We ran HSE06 on r2SCAN geometries on an O atom (bonded to 1 In, 1 Ga and 2 Zn; 3.71 Å from the defect) at an O vacancy holding one H (charge +1; as H on metal; the missing O was bonded to 1 Ga and 2 Zn; nearest metals Ga at 1.7 Å, Zn at 1.8 Å, Zn at 2.4 Å, Zn at 3.3 Å and Zn at 3.4 Å) in a-InGaZnO4 at a low density of 5.53 g/cm³ (remark: such values missed their lab check; a learned potential made the glass) and found that its C_Q(¹⁷O) is -2.67 MHz.
We ran optB88-vdW//r2SCAN+rVV10 on tetraisopropoxohafnium adsorbed on bare Cu(111) surface (1.48 nm² supercell) (remark: not checked against measurements) and found that its energy change on adsorption of the intact molecule (negative if bound) is -1.70 eV.
When SiClI3 on the Si-terminated (111) surface of CoSi2 is calculated with rev-vdW-DF2, the ΔZPE of adsorption is 0.01 eV, the Bader net charge Q_ads is -0.01 e, the ΔΦ (after minus before adsorption) at one adsorbate per 1.12 nm² is -0.06 eV and the highest harmonic vibrational frequency of the adsorbate is 536 cm-1.
When a tetragonal P4mm PbTiO3(001) slab between two Rh-terminated RhAl(001) contacts held at the same potential (monodomain ferroelectric of 17 cation planes with TiO2 terminations, CsCl-type RhAl epitaxially strained to it, atomically sharp interfaces) is calculated with TASK on r2SCAN+rVV10 geometries (remark: the same calculation in r2SCAN+rVV10 missed its lab check; the electrode is strained by up to 7.8%; carriers spilled into the film in r2SCAN+rVV10, so barriers and fields reflect a pinned band edge, not the interface; includes any change in the interface's bonding), the change in electron Schottky barrier height on polarization reversal (P away from minus toward the electrode) is 1.30 eV.
We ran ωB97M-V//ωB97X-D3(BJ) on gaseous PCl2(NEt2) (name: dichloro(diethylamino)phosphine) (remark: the ion is at best metastable) and found that its ΔE for cation relaxation from the neutral equilibrium structure is -0.66 eV.
When a (001) slab of Rh2Si (#62) (outer planes as cut: Rh/Rh/Si/Rh at depths of 0.0/1.0/1.3/2.0 Å, axes: 5.5 × 3.9 × 7.4 Å) is calculated with rev-vdW-DF2 (remark: not checked against measurements), the surface energy (at mid-range chemical potentials) is 2.86 J m⁻², the surface energy (Si-poor limit) is 2.69 J m⁻² and the surface energy (Si-rich limit) is 3.04 J m⁻².
When the reaction Rh(EtCp)(cod)* → Rh(EtCp)* + cod* on Rh(111) (cod: 1,5-cyclooctadiene) is calculated with rev-vdW-DF2 (remark: DFT didn't follow the whole path), the d(Rh–C) at the transition state for the bond being cleaved is 2.18 angstrom, the absolute value of the transition-state imaginary frequency, frozen slab is 183 cm-1, the net Bader charge of the adsorbate at the transition state is 0.29 e and the ΔE_ZPE‡ for the forward reaction is -0.14 eV.
When AlCl3 on amorphous HfO2 with fluorine at 6.7 per nm² (adsorbed without dissociation, 0.84/nm²) is calculated with HSE06-D3//r2SCAN+rVV10 (remark: not checked against measurements; one small patch, and a learned potential made the glass; counts from the monomer, though the vapour can be largely dimers; the surface is metastable, as it has a lower form), the adsorption energy E_ads (negative = exothermic) is -2.40 eV.
We ran r²SCAN on an Ag_Zn-S_O pair in wurtzite zinc oxide (charge +3, atom: Ag with 3 O at 2.27 to 2.73 Å, 1 S at 2.32 Å and 4 Zn at 2.54 to 2.81 Å, part of the defect) and found that its QTAIM atomic charge of Ag in the ground state is 0.39 e.
We ran PBEsol at r2SCAN's lattice on a B_Si-In_Si pair in silicon-I (trigonal C_3v center, charge q = 0) (remark: the structure may be metastable in r2SCAN; the ground state's spin is unsure) and found that its mean B–Si distance over 3 neighbors of the defect B atom in a 64-site cell with one k-point is 2.031 angstrom.
When a C atom (bonded to O and Cr; one of 4 alike) of intact adsorbed Cr(CO)6 on NiAl(110) (clean surface) (θ = 1.08 nm⁻²) is calculated with r2SCAN on r2SCAN+rVV10 geometries (remark: at best metastable, as a reacted form is lower), the atoms-in-molecules (AIM) charge on C in the ground state is 0.86 e, the Bader charge on C in the core-hole state, including the charge of the hole is 0.24 e, the gain in QTAIM electron population of the adsorbate due to the core hole (exaggerates the charge transfer) is 0.97 and the range (max − min) of C 1s shifts over like atoms in the initial-state approximation is 0.11 eV.
When the first transition state in the aqueous cleavage of the Ga-O bond of Ga(OH)2(H2O)-OIn(OH)2(H2O) (a cluster model of an oxide of In, Ga, Zn or Sn, such as IGZO or ITO) by H2O2 (keeping its O-O bond) (3 further explicit waters, etchant at 1 mol/L, a path on which the metal first binds the new group; at this point: Ga-O forms and H transfer) is calculated with B3LYP-D4/C-PCM, the length of the Ga–O bond to the leaving group is 1.955 angstrom, the magnitude of the imaginary vibrational frequency is 377 cm-1, the interatomic distance r(Ga-O) for the developing bond is 2.154 angstrom and the bond angle between the attacking and departing groups is 82 degrees.
We ran RPBE//r2SCAN+rVV10 on the reaction 1/2 Cl2(g) → Cl(surface) on Cl/Pd(110) with 2.3 Cl atoms nm⁻² adsorbed on the originally clean surface (0.86 nm² surface cell) (remark: r2SCAN+rVV10 missed its lab check; its electronic state is in doubt; r2SCAN+rVV10's magnetism here may be an artefact) and found that its ΔE_r averaged over coverage from 0 to this value is -1.51 eV and its avg. reaction energy, initial coverage 1.2 nm⁻², final coverage as stated is -1.47 eV.
We ran rev-vdW-DF2 on CH3CH(CH3)OH(ads) → CH3CH(CH3)O(ads) + H(ads) on the Ni(111) surface and found that its d(O–H) at the transition state for the bond being cleaved is 1.26 angstrom, its absolute value of the transition-state imaginary frequency, frozen slab is 1206 cm-1, its net Bader charge of the adsorbate at the transition state is -0.25 e and its ΔE_ZPE‡ for the forward reaction is -0.20 eV.
We ran harmonic transition-state theory on rev-vdW-DF2 on the reaction Al(acac)(CH3)2* → Al(CH3)2* + acac* on Al/Sc-terminated Al3Sc(111) (acac: acetylacetonate) (remark: this method missed its lab check on barriers; an earlier saddle may be higher) and found that its log10 of the forward rate coefficient in s⁻¹ at 200 °C is 9.7, its log10 of the forward rate coefficient in s⁻¹ at 300 °C is 10.3, its log10 of the forward rate coefficient in s⁻¹ at 400 °C is 10.7, its log10 of the reverse rate constant in s⁻¹ at 300 °C, per site at unit coverages is 9.0 and its base-10 logarithm of the reactive sticking coefficient at 300 °C is 0.0.
We ran r2SCAN+rVV10 on the reaction O-SiHCl2* + H2O + H2O → O-SiHCl(OH)* + HCl + H2O (co-reactant's ligand exchange; following O-H* + SiHCl3 → O-SiHCl2* + HCl; the grafted Si is bonded to one O of the surface) on low-cristobalite SiO2(101) with 4.9 single silanol groups per square nanometre (1.63 nm² surface cell) and found that its transition-state interatomic distance of the H–O bond made in the reaction is 1.47 angstrom, its transition-state interatomic distance of the H–Cl bond made in the reaction is 1.93 angstrom, its transition-state interatomic distance of the Si–O bond made in the reaction is 1.73 angstrom, its transition-state interatomic distance of the O–H bond broken in the reaction, smaller of two values is 1.01 angstrom, its transition-state interatomic distance of the O–H bond broken in the reaction, larger of two values is 1.05 angstrom and its TS bond length of the Si–Cl bond that is cleaved is 2.69 angstrom.